First-principles data

cubic C (Fd-3m), Fe interstitial defect (Fe_i), neutral, 2 unpaired electrons / DFT-HSE06 (remark: from a small supercell, whose images affect the defect strongly) / 5th to 7th shortest Fe–C interatomic distance 1.84 Å / Fe–C stretching force constant for the 5th to 7th nearest C atoms 18.1 eV/Å² / 8th to 10th shortest Fe–C interatomic distance 2.00 Å / Fe–C stretching force constant for the 8th to 10th nearest C atoms 10.1 eV/Å²
4H-SiC (P63mc), Fe on Si's site, 4H polytype, hexagonal (h) Si site, neutral / DFT-PBEsol (remark: from a small supercell, whose images affect the defect strongly) / iron–carbon distance for the 3 closest carbon neighbors 1.88 Å / stretching force constant between iron and each of its 3 nearest carbon atoms 9.9 eV/Å² / Fe–C distance (4th nearest C atom) 1.90 Å / Fe–C stretching force constant for the 4th nearest C atom 10.0 eV/Å²